Calculated properties

compound; space group; theory; result
lithium zirconium phosphate; R3̄c, #167; r²SCAN; bulk modulus 81 GPa
LaV2Si2C; P4/mmm; r²SCAN; energy of formation -0.67 eV per atom
GaKCs₂H₆; Fm3̄m, #225; r²SCAN; volume 17.3 Å³ per atom
Hf₅Sc₃As₈; R3̄m, #166; r²SCAN; "interband ε2 (0.5 eV) 26; interband ε2 (0.75 eV) 10; interband ε2 (1 eV) 7.1; interband ε2 (1.25 eV) 6.5; interband ε2 (1.5 eV) 6.5; interband ε2 (2 eV) 8.6"
PdFe₂Zr₆; Immm, #71; r²SCAN; states at the Fermi level 0.91 per eV per atom
Ac3NpO7; Cmcm; r²SCAN; mean electron mass 13.00 electron masses
PaThSi₂O₈; I4̄m2, #119; r²SCAN; electron mass (along c) 9.5 m_e
Fe₄Ge; P1̄, #2; r²SCAN; energy of formation -0.06 eV per atom